Simulation summary

| Crystal | Symmetry | Method | Remark | Mixing enthalpy with respect to Immm CaMg5Ga2 and Immm CaMg5Al2 [meV/atom] |
|---|---|---|---|---|
| Ca2Mg10Al3Ga | C2 | DFT (LDA) | doubtful: it includes the strain energy of another functional's geometry | 6.557 |